Computed values

Calculations on NdZnPO (R-3m, No. 166) (temperature: 300 K) with DFT-r2SCAN yield a third-order force as a percentage of the second-order force for classical thermal displacements of 18, a percentage contribution of four-phonon processes to the scattering of heat-carrying phonons of 6 and a 100 × κC/(κP + κC) of 1.

Calculations on P2Te2O9 (Cc, No. 9) (temperature: 300 K) with DFT-r2SCAN yield a third-order force as a percentage of the second-order force for classical thermal displacements of 13, a percentage contribution of four-phonon processes to the scattering of heat-carrying phonons of 19 and a 100 × κC/(κP + κC) of 14.

Calculations on HgBeS2 (I-42d, No. 122) (temperature: 600 K) with DFT-r2SCAN yield a third-order force as a percentage of the second-order force for classical thermal displacements of 29, a percentage contribution of four-phonon processes to the scattering of heat-carrying phonons of 32 and a 100 × κC/(κP + κC) of 26.

With r²SCAN+rVV10, we obtain for ordered W0.5Mo0.5Se2 (P-3m1, No. 164) (temperature: 600 K) a third-order force as a percentage of the second-order force for classical thermal displacements of 18, a percentage contribution of four-phonon processes to the scattering of heat-carrying phonons of 4 and a 100 × κC/(κP + κC) of 0.00.

Calculations on double perovskite La2MgGeO6 (temperature: 300 K) with DFT-r2SCAN yield a third-order force as a percentage of the second-order force for classical thermal displacements of 13, a percentage contribution of four-phonon processes to the scattering of heat-carrying phonons of 15 and a 100 × κC/(κP + κC) of 13.

With DFT-r2SCAN, we obtain for Ac3O4I (P4/mmm, No. 123) (temperature: 600 K) a third-order force as a percentage of the second-order force for classical thermal displacements of 21, a percentage contribution of four-phonon processes to the scattering of heat-carrying phonons of 22 and a 100 × κC/(κP + κC) of 10.

Calculations on alpha-BeBr2 (temperature: 600 K) with r²SCAN+rVV10 yield a third-order force as a percentage of the second-order force for classical thermal displacements of 28, a percentage contribution of four-phonon processes to the scattering of heat-carrying phonons of 36 and a 100 × κC/(κP + κC) of 13.

With r²SCAN+U, we obtain for FeAlTiO5 (Cmc2_1, No. 36) (temperature: 600 K) a third-order force as a percentage of the second-order force for classical thermal displacements of 18, a percentage contribution of four-phonon processes to the scattering of heat-carrying phonons of 13 and a 100 × κC/(κP + κC) of 20.